Computed values

At the r2SCAN meta-GGA level, orthorhombic ordered Hf₀.₅Zr₀.₅Co in Cmcm, #63 shows a mean Bader charge on hafnium atoms of 1.34 e, a mean Bader charge on zirconium atoms of 1.38 e and a mean Bader charge on cobalt atoms of -1.36 e.
At the r²SCAN+rVV10 level, C16H16BrNO in P21 shows a mean Bader charge on carbon atoms of 0.09 e, a mean Bader charge on hydrogen atoms of 0.07 e, a mean Bader charge on oxygen atoms of -1.26 e, a mean Bader charge on nitrogen atoms of -1.34 e and a mean Bader charge on bromine atoms of -0.07 e.
At the r2SCAN meta-GGA level, hexagonal La₂CoGe₃ in P6/mmm, #191 shows a mean Bader charge on lanthanum atoms of 1.49 e, a mean Bader charge on cobalt atoms of -0.49 e and a mean Bader charge on germanium atoms of -0.83 e.
At the r2SCAN meta-GGA level, La4Fe2Sn5 in P-1 shows a mean Bader charge on lanthanum atoms of 1.36 e, a mean Bader charge on iron atoms of -0.18 e and a mean Bader charge on tin atoms of -1.01 e.
According to r²SCAN+rVV10, orthorhombic Pb₃O₂(TeO₃) in Cmc2₁, #36 has a mean Bader charge on lead atoms of 1.31 e, a mean Bader charge on tellurium atoms of 2.21 e and a mean Bader charge on oxygen atoms of -1.23 e.
At the r2SCAN meta-GGA level, hexagonal Zr₆MnGe₂ in P6̄2m, #189 shows a mean Bader charge on zirconium atoms of 0.98 e, a mean Bader charge on manganese atoms of -1.98 e and a mean Bader charge on germanium atoms of -1.94 e.
According to r²SCAN+rVV10, triclinic MgB₄O₅(OH)₄·7H₂O in P1̄, #2 has a mean Bader charge on magnesium atoms of 1.78 e, a mean Bader charge on hydrogen atoms of 0.64 e, a mean Bader charge on boron atoms of 2.43 e and a mean Bader charge on oxygen atoms of -1.44 e.
According to r²SCAN+rVV10, monoclinic BPN₃H₉ in P2₁/c, #14 has a mean Bader charge on boron atoms of 1.71 e, a mean Bader charge on phosphorus atoms of 2.27 e, a mean Bader charge on nitrogen atoms of -1.60 e and a mean Bader charge on hydrogen atoms of 0.09 e.
At the r2SCAN meta-GGA level, ScZr2N2 in Immm shows a mean Bader charge on scandium atoms of 1.53 e, a mean Bader charge on zirconium atoms of 1.24 e and a mean Bader charge on nitrogen atoms of -2.01 e.
According to r²SCAN+rVV10, Hg2PaBr4 in C2/m has a mean Bader charge on mercury atoms of 0.02 e, a mean Bader charge on protactinium atoms of 2.30 e and a mean Bader charge on bromine atoms of -0.58 e.
According to r2SCAN meta-GGA, tetragonal LaZn₁₂ in I4/mmm, #139 has a mean Bader charge on lanthanum atoms of 1.36 e and a mean Bader charge on zinc atoms of -0.11 e.
At the r2SCAN meta-GGA level, orthorhombic ScHfGe₂ in Amm2, #38 shows a mean Bader charge on scandium atoms of 1.47 e, a mean Bader charge on hafnium atoms of 1.38 e and a mean Bader charge on germanium atoms of -1.42 e.
According to r2SCAN meta-GGA, orthorhombic CaLaMg₄ in Imm2, #44 has a mean Bader charge on calcium atoms of 1.29 e, a mean Bader charge on lanthanum atoms of 0.89 e and a mean Bader charge on magnesium atoms of -0.54 e.
According to r²SCAN+rVV10, orthorhombic TaIrTe₄ in Pmn2₁, #31 has a mean Bader charge on iridium atoms of -0.53 e, a mean Bader charge on tantalum atoms of 1.43 e and a mean Bader charge on tellurium atoms of -0.22 e.
According to r2SCAN meta-GGA, tetragonal HfCu₂Al₅ in I4/mmm, #139 has a mean Bader charge on hafnium atoms of 0.67 e, a mean Bader charge on copper atoms of -1.63 e and a mean Bader charge on aluminum atoms of 0.52 e.
At the r2SCAN meta-GGA level, Cu8Ge2Si in Immm shows a mean Bader charge on copper atoms of 0.03 e, a mean Bader charge on germanium atoms of -0.16 e and a mean Bader charge on silicon atoms of 0.07 e.
At the r2SCAN meta-GGA level, cubic HfTaMnFe in F4̄3m, #216 shows a mean Bader charge on hafnium atoms of 1.37 e, a mean Bader charge on tantalum atoms of 0.66 e, a mean Bader charge on manganese atoms of -0.86 e and a mean Bader charge on iron atoms of -1.17 e.
According to r2SCAN meta-GGA, monoclinic Pd₃Au₈ in C2/m, #12 has a mean Bader charge on palladium atoms of 0.09 e and a mean Bader charge on gold atoms of -0.03 e.
According to r2SCAN meta-GGA, monoclinic Er₁₀Ru₁₀C₁₉ in Cm, #8 has a mean Bader charge on erbium atoms of 1.77 e, a mean Bader charge on ruthenium atoms of -0.03 e and a mean Bader charge on carbon atoms of -0.91 e.
According to r2SCAN meta-GGA, orthorhombic CaCuSn in Imm2, #44 has a mean Bader charge on calcium atoms of 1.37 e, a mean Bader charge on copper atoms of -0.54 e and a mean Bader charge on tin atoms of -0.82 e.
According to r2SCAN meta-GGA, tetragonal La₂Ni₄InSn₃ in P4̄m2, #115 has a mean Bader charge on lanthanum atoms of 1.54 e, a mean Bader charge on nickel atoms of -0.60 e, a mean Bader charge on indium atoms of 0.03 e and a mean Bader charge on tin atoms of -0.23 e.
According to r2SCAN meta-GGA, tetragonal BaLaIr₄Ge₄ in P4/mmm, #123 has a mean Bader charge on barium atoms of 1.28 e, a mean Bader charge on lanthanum atoms of 1.63 e, a mean Bader charge on iridium atoms of -0.82 e and a mean Bader charge on germanium atoms of 0.09 e.
At the r²SCAN+rVV10 level, monoclinic KLiPbSe₂ in C2/m, #12 shows a mean Bader charge on potassium atoms of 0.80 e, a mean Bader charge on lithium atoms of 0.87 e, a mean Bader charge on lead atoms of 0.81 e and a mean Bader charge on selenium atoms of -1.24 e.
At the r²SCAN+rVV10 level, triclinic C₁₅H₁₈N₂O in P1, #1 shows a mean Bader charge on carbon atoms of 0.16 e, a mean Bader charge on hydrogen atoms of 0.06 e, a mean Bader charge on oxygen atoms of -1.08 e and a mean Bader charge on nitrogen atoms of -1.21 e.
According to r²SCAN+rVV10, monoclinic Cs₄AgAuSb₂ in C2/m, #12 has a mean Bader charge on cesium atoms of 0.70 e, a mean Bader charge on silver atoms of -0.31 e, a mean Bader charge on gold atoms of -0.72 e and a mean Bader charge on antimony atoms of -0.88 e.
At the r2SCAN meta-GGA level, monoclinic Ag₅SF₅ in C2/m, #12 shows a mean Bader charge on silver atoms of 0.83 e, a mean Bader charge on sulfur atoms of -0.49 e and a mean Bader charge on fluorine atoms of -0.73 e.
At the r2SCAN meta-GGA level, orthorhombic Ti₆Pd₅Au in Immm, #71 shows a mean Bader charge on titanium atoms of 1.26 e, a mean Bader charge on palladium atoms of -1.21 e and a mean Bader charge on gold atoms of -1.47 e.
At the r²SCAN+rVV10 level, monoclinic C₆H₈NO₃P in P2₁, #4 shows a mean Bader charge on carbon atoms of -0.08 e, a mean Bader charge on hydrogen atoms of 0.33 e, a mean Bader charge on phosphorus atoms of 3.69 e, a mean Bader charge on oxygen atoms of -1.51 e and a mean Bader charge on nitrogen atoms of -1.26 e.
At the r2SCAN meta-GGA level, monoclinic LaYCo in Cm, #8 shows a mean Bader charge on lanthanum atoms of 0.70 e, a mean Bader charge on yttrium atoms of 1.01 e and a mean Bader charge on cobalt atoms of -1.71 e.
At the r2SCAN meta-GGA level, rhombohedral PaPt₂Zn in R3̄m, #166 shows a mean Bader charge on protactinium atoms of 1.93 e, a mean Bader charge on platinum atoms of -1.19 e and a mean Bader charge on zinc atoms of 0.44 e.
At the r²SCAN+rVV10 level, trigonal RbAgTcCl₆ in P3̄1c, #163 shows a mean Bader charge on rubidium atoms of 0.89 e, a mean Bader charge on silver atoms of 0.64 e, a mean Bader charge on technetium atoms of 1.74 e and a mean Bader charge on chlorine atoms of -0.54 e.
According to r²SCAN+rVV10, Rb4MnAs2S8 in P-1 has a mean Bader charge on rubidium atoms of 0.83 e, a mean Bader charge on manganese atoms of 1.29 e, a mean Bader charge on arsenic atoms of 1.20 e and a mean Bader charge on sulfur atoms of -0.88 e.